{"formula": "TiV2O7", "sg": "P1", "xc": "r2SCAN+U", "incompressibility [GPa]": 129}